[ωB97M-V//ωB97X-D3(BJ)] gaseous Mo(NH2)2Cl2: spin multiplicity M of the ground electronic state = 3
[DD-PBE0 on HSE06 geometries] monoclinic ZrO2 [P21/c], N on O's site next to Y on Zr's site, charge +3, spin 1/2, on the O site with 3 Zr at a mean 2.09 Å, about C1 symmetry, nucleus: Zr with 7 O at 2.02 to 2.31 Å and 1 N at 2.62 Å, 2.62 Å from the atom with the most spin (remark: the isotropic part is numerically unsure by about 3 MHz; the isotropic part lacks core polarization): ⁹¹Zr isotropic hyperfine coupling constant = -10.5 MHz
[G0W0@ωB97X-D3(BJ)//ωB97X-D3(BJ)] gaseous TiCl3(acac), name: (acetylacetonato)trichlorotitanium (remark: not checked against measurements): IE of occupied level 25, numbered from the top with degenerate levels merged = 24.0 eV, IE of occupied level 26, numbered from the top with degenerate levels merged = 24.4 eV, IE of occupied level 27, numbered from the top with degenerate levels merged = 24.8 eV, IE of occupied level 28, numbered from the top with degenerate levels merged = 25.7 eV, IE of occupied level 29, numbered from the top with degenerate levels merged = 32.5 eV
[DD-PBE0 on HSE06 geometries] AlN, defect pair of a substitutional sulfur impurity at the nitrogen site and a substitutional carbon impurity at the nitrogen site, charge +1, spin 1/2, about Cs symmetry, nucleus: Al with 4 N at 1.88 to 1.90 Å, 4.76 Å from the atom with the most spin, mean of 2 alike (remark: the isotropic part lacks core polarization): isotropic ²⁷Al HFCC = 3.86 MHz, ²⁷Al dipolar hyperfine coupling b (A∥ = a_iso + 2b) = 1.03 MHz